DFT results

When an O atom (neighbours Ga at 1.90 Å (which has 5 O), Zn at 1.99 Å (4 O), Zn at 2.01 Å (4 O), Zn at 2.03 Å (4 O)) in amorphous Ga-Zn oxide (Ga:Zn = 2:1) (defect-free, quenched sample 6, 1 eV broadening, energy scale calibrated to ZnO's measured peak) is calculated with LAK with a full core hole on r²SCAN geometries (remark: such values missed their lab check; a learned potential made the glass), the onset of the O K-edge absorption (where the cross-section reaches 0.25 Mb) is 532.36 eV, the centroid of the O K-edge absorption (over 528 to 548 eV) is 538.88 eV, the peak energy of the O K-edge absorption (1st of 3 peaks) is 534.2 eV, the peak energy of the O K-edge absorption (2nd of 3 peaks) is 537.8 eV and the peak energy of the O K-edge absorption (3rd of 3 peaks) is 542.1 eV. We ran LAK with a full core hole on r²SCAN geometries on an O atom (neighbours Ga at 1.82 Å (which has 4 O), Zn at 2.08 Å (4 O), Zn at 2.09 Å (4 O), In at 2.26 Å (4 O); 2.1 Å from the defect) at an O vacancy (charge 0; the missing O was bonded to 1 In and 2 Ga; nearest metals In at 1.6 Å, Ga at 1.7 Å, Ga at 2.2 Å, Zn at 3.4 Å and Zn at 3.5 Å) in amorphous In-Ga-Zn oxide (In:Ga:Zn = 2:1:1) (1 eV broadening, energy scale calibrated to ZnO's measured peak) (remark: such values missed their lab check; a learned potential made the glass) and found that its onset of the O K-edge absorption (where the cross-section reaches 0.25 Mb) is 531.81 eV, its centroid of the O K-edge absorption (over 528 to 548 eV) is 538.82 eV, its peak energy of the O K-edge absorption (1st of 4 peaks) is 533.7 eV, its peak energy of the O K-edge absorption (2nd of 4 peaks) is 538.1 eV, its peak energy of the O K-edge absorption (3rd of 4 peaks) is 542.8 eV and its peak energy of the O K-edge absorption (4th of 4 peaks) is 546.5 eV. We ran r²SCAN with half a core hole on an O atom (neighbours Zn at 1.96 Å (which has 4 O), Zn at 1.98 Å (5 O), In at 2.13 Å (5 O), Zn at 2.23 Å (4 O)) in amorphous InZnO_x (In/Zn = 1/5) (defect-free, melt-quenched sample 2, broadened by 1 eV, energy scale aligned to the experimental peak of ZnO) (remark: such values missed their lab check; a learned potential made the glass) and found that its onset of the O K-edge absorption (where the cross-section reaches 0.25 Mb) is 531.22 eV, its centroid of the O K-edge absorption (over 528 to 548 eV) is 538.63 eV, its peak energy of the O K-edge absorption (1st of 3 peaks) is 533.0 eV, its peak energy of the O K-edge absorption (2nd of 3 peaks) is 534.7 eV and its peak energy of the O K-edge absorption (3rd of 3 peaks) is 543.6 eV. When an O atom (neighbours Zn at 1.91 Å (which has 4 O), Zn at 1.97 Å (4 O), In at 2.02 Å (6 O)) in amorphous InGaZnO4 (cooled at 3 K/ps) (defect-free, quenched sample 2, rearranged to a lower form, 1 eV broadening, energy scale calibrated to ZnO's measured peak) is calculated with r²SCAN with half a core hole (remark: such values missed their lab check; a learned potential made the glass), the onset of the O K-edge absorption (where the cross-section reaches 0.25 Mb) is 531.57 eV, the centroid of the O K-edge absorption (over 528 to 548 eV) is 538.73 eV, the peak energy of the O K-edge absorption (1st of 5 peaks) is 534.1 eV, the peak energy of the O K-edge absorption (2nd of 5 peaks) is 536.8 eV, the peak energy of the O K-edge absorption (3rd of 5 peaks) is 538.4 eV and the peak energy of the O K-edge absorption (4th of 5 peaks) is 542.5 eV.